First-principles data

| formula | space group | case | method | remark | result |
|---|---|---|---|---|---|
| monoclinic HfO2 | P21/c | Al on Hf's site next to a vacancy of O, charge 0, spin 1/2, on the O site with 3 Hf at a mean 2.08 Å, about C1 symmetry, nucleus: Hf with 6 O at 2.03 to 2.25 Å, 3.41 Å from the atom with the most spin | r2SCAN on HSE06 geometries | hardly checked against measurements for such a metal; the orbital term is left out, and may be large; the isotropic part lacks core polarization | isotropic hyperfine coupling constant of ¹⁷⁷Hf 118 MHz; ¹⁷⁷Hf dipolar HFC A_dip (A∥ = A_iso + 2A_dip) 9.27 MHz |
| HfZrO4 | Pc | diffusion of interstitial nitrogen, an ordered alloy, path: the lowest for long-range travel along one line, charge +3 | DFT (PBEsol) | a rival form or path lies close; not checked against measurements | lowest eigenvalue of the saddle-point elastic dipole tensor relative to the orientation-averaged ground state (positive for lattice expansion) -12.2 eV; middle eigenvalue of ΔP = P_saddle − ⟨P_ground state⟩, with ⟨ ⟩ the average over orientations (positive for lattice expansion) 1.3 eV; highest principal value of the activation elastic dipole tensor (saddle point minus orientation-averaged ground state, positive for expansion) 11.2 eV |
| freestanding (101)-oriented ZrO2 thin film 12 cation layers thick, cut from the ferroelectric orthorhombic Pca2_1 phase | - | polar axis: c, supercell: 1×2, negative-to-positive face transfer: 1 O²⁻ per 74 Å² | r2SCAN+rVV10 | not checked against measurements; the k-mesh can miss a band edge | IP of the P+ surface 6.65 eV; ionisation potential at the negatively polarised face 6.06 eV; depth of the conduction band minimum below the vacuum level of the positive polar face 2.90 eV; χ (P⁻ surface) 2.31 eV; calculated Eg (counting any surface states) 3.8 eV |
| aniline adsorbed on Si(100)-(2×1), with one H on each dimer atom | - | coverage 0.85 per nm², intact | HSE06-D3//r2SCAN+rVV10 | not checked against measurements | adsorption energy (negative if bound) -0.45 eV |